First-principles data

Compound	Space group	Functional	Remark	net magnetization [μB/atom]
B3BeIr	Pmn21, orthorhombic	PBEsol	-	0.00
AsCuOSm	P4/nmm, tetragonal	r²SCAN+rVV10	4f moments left out	0.00
As3CsHf2Te6Zr4	C2/m, monoclinic	r²SCAN	-	0.00
MgVSiO4	Imma	r²SCAN+U	-	0.00
manganese metagermanate ilmenite	-	r²SCAN+U	-	0.00
Li2Ti6Zn	I4/mmm, tetragonal	r²SCAN+rVV10	-	0.00
HgS2	C2/c	r²SCAN	-	0.00
AgGa3As2S2	Pmc21	HSE06	-	0.00
GeS2Sn	P21/c, monoclinic	r²SCAN+rVV10	-	0.00
O12Ra4SnTi2Zr	P63mc, hexagonal	HSE06	-	0.00
Al3Mn4Ni2	I4/mmm, tetragonal	r²SCAN	-	0.00
GeLiZn	F-43m, cubic	PBEsol	-	0.00
α-nickel orthosilicate	-	r²SCAN+U	-	0.00
B8V3	C2/m, monoclinic	PBEsol	-	0.00
nitrogen trifluoride	Pnma, orthorhombic	HSE06+D3	-	0.00
Al3O6V	R3, rhombohedral	r²SCAN+U	-	0.00
BiTe2S	Cmcm	r²SCAN+rVV10	-	0.00
Li2Pd	P6/mmm, hexagonal	r²SCAN	-	0.00
Be3Co5GeSi	R3m, rhombohedral	r²SCAN	-	0.00
CoGeV	Pnma, orthorhombic	r²SCAN	-	0.00
Dy2InIr2	P4/mbm, tetragonal	r²SCAN	4f moments left out	0.00
MgTa2N3	P63/mcm	r²SCAN	-	0.00
B3N3Sb	P-3, trigonal	r²SCAN+rVV10	-	0.00
Mo2Re	P-3m1, trigonal	r²SCAN+rVV10	-	0.00